Computed values

Crystal	Symmetry	Theory	ρλ along the worst axis [×10⁻¹⁶ Ω m²]
In3MgRhSc	Pmma	r2SCAN	34.3
AsLa4Se2Sn	P2/m	r²SCAN+rVV10	31.6
Sc4RhPdCu2	R-3m	r2SCAN	11.0
Al5CaIr	P4/mmm	r2SCAN	25.0